- amorphous InGaZnO4 generated with a cooling rate of 3 K/ps, H atom (neighbours Ga at 1.61 Å (which has 4 O); nearest O at 2.49 and 2.54 Å) at an O vacancy holding two H (charge +2; as one H on metal and a hydroxyl; the missing O was bonded to 3 Ga; nearest metals Ga at 1.6 Å, Ga at 2.1 Å, Ga at 2.7 Å, Ga at 2.9 Å and In at 3.4 Å): LAK on r2SCAN geometries (remark: such values missed their lab check, which had only other elements; a learned potential made the glass; includes a lasting rearrangement of the glass) ²H quadrupolar coupling constant (C_Q) 0.059 MHz, EFG asymmetry parameter η 0.25
- a-In–Ga–Zn–O with cation ratio In:Ga:Zn = 1:1:2, H atom (of a hydroxyl; nearest O at 0.967 and 2.74 Å; its O has Zn at 1.94 Å (which has 4 O), Zn at 2.14 Å (5 O), Zn at 2.16 Å (4 O)) at interstitial H (charge +1; as a hydroxyl; nearest metals Zn at 2.5 Å, Zn at 2.6 Å, Zn at 2.6 Å, Zn at 2.9 Å and Zn at 3.0 Å): r²SCAN (remark: such values missed their lab check, which had only other elements; a learned potential made the glass; includes a lasting rearrangement of the glass) ²H quadrupolar coupling constant (C_Q) 0.299 MHz, EFG asymmetry parameter η 0.03